Calculations on Sb4PTe7 (P-3m1) with r2SCAN, for the best-conducting or the mean polarisation (remark: above a zero of ε1 at 0.23 eV that is too damped to count) yield a lowest plasmon energy for the most conductive or the average polarisation of 16.77 eV. Calculations on Ba5 In4 Sb6 (Pmmn) with r2SCAN+rVV10 yield a calculated density of 5.67 g/cc, an energy above the lowest-energy combination of other phases of -21 meV/atom and a cohesive energy of 3.52 eV atom⁻¹.